Computed values

Crystal & Symmetry & Case & Method & Remark & Result \\
\hline
Cl₂CsFHg (010) & No. 11 & 4.5 Å film & DFT (LDA) & doubtful: the cells may differ in a second way, such as a distortion that only some of them made, so their differences needn't come from the stated change & ionization energy 6.7 eV \\
Y4SbAsSe2 & P2/m & W substituting for Sb, 1 in 4 & DFT-r2SCAN & - & lattice constant a 7.236 Å; lattice constant b 4.171 Å; lattice constant c 7.222 Å; mean distance from the doped site to its 6 nearest neighbours 2.762 Å; change in volume per atom 0.099 % \\
GaIr₂ & No. 10 & Pd substituting for Ir (next to 6 Ga and 7 Ir), 1 in 16 & DFT-r2SCAN & - & density of states within about 0.4 eV of the Fermi level 0.508 states/eV per atom \\
Sr3V2O8 & R-3m & Al substituting for V, 1 in 8 & DFT-r2SCAN & doubtful: two programs disagree under PBEsol & substitution energy 5.1 eV \\
Br₂LiRb & No. 71 & - & optB88-vdW & - & theoretical band gap 4.1 eV \\
AlAsGaSb & No. 160 & Pb substituting for Ga (next to 4 As), 1 in 8 & PBEsol+D3 & doubtful: it includes the strain energy of another functional's geometry & substitution energy 1.2 eV \\
Sr3CoZnO6 & R-3c & - & AM05 & - & density of states within about 0.4 eV of the Fermi level 0.360 states/eV per atom; spin polarisation near the Fermi level -77.30 %; largest spin moment on one atom 0.758 μB \\
CrF₆MgRb & No. 149 & K substituting for Rb, 25% K & DFT-HSE06 & - & theoretical widest gap near the Fermi level 5.954 eV; theoretical gap between filled and empty levels 5.954 eV; net spin moment of the cell 12 μB; largest spin moment on one atom 2.585 μB \\